hybrid DFT (HSE06) run on Co2Zn2Ga (P4/mbm), (100) surface, 5.9 Å film (remark: doubtful) finished: E_vac − E_F = 3.97 eV
DFT-PBEsol run on CsRbCd₂P₂ (P-3m1), (11-20) face, 6.6 Å film finished: computed band-gap energy = 0.67 eV
DFT (r2SCAN) run on Ir3Ge (I4/mcm), (101) surface, 6.6 Å film finished: mean NN distance = 2.491 Å, slab thickness between the outermost nuclei = 4.901 Å, smallest interatomic separation = 2.460 Å
HSE12s run on WCoGe₂Si₂ (P4/mmm), v_Ge (q = 0), 24-atom cell finished: density of states within about 0.4 eV of the Fermi energy = 0.180 states/eV per atom
r2SCANh run on ScGaAlN₃ (Cmc2₁) finished: computed widest DOS gap near the Fermi level E_F = 4.099 eV, computed gap between the highest occupied and lowest unoccupied levels = 4.099 eV
rev-vdW-DF2 run on WSSe (Pmma), two-dimensional structure, 1 layer finished: electron effective mass m* = 0.35 m_e
DFT-PBEsol run on CaGa₄ (I4/mmm), La_Ca, 1 in 9 (remark: doubtful) finished: substitution energy E_sub = -0.77 eV
r2SCAN+D3(BJ)-ATM run on cubic antiperovskite Sr₃SnO, S_O, 1 in 7 finished: computed gap between the highest occupied and lowest unoccupied levels = 0.062 eV